First-principles data

When Be2ZnCdO4 [Pm, #6] (uniaxial [100] strain of -1.5%, laterally clamped) is calculated with PBEsol (remark: doubtful), the orientationally averaged effective hole mass (harmonic average) is 1.035 m_0.

When B2NSb [P-6m2, #187] is calculated with rVV10, the ρ_calc is 3.995 g/cc, the mean NN distance is 1.952 Å, the a is 3.381 Å, the lattice constant c is 6.609 Å and the ⟨d⟩ from the Sb site to its 3 NNs is 1.952 Å.

We ran PBE on PbSiGe2 [P-4m2] (remark: doubtful) and found that its density of states within about 0.2 eV of the Fermi energy is 0.094 states/eV per atom.

We ran PET-MAD-S 1.6 (machine-learned potential) on Sr2PbTi3O9 [P4/mmm] and found that its volume is 12 Å³/atom.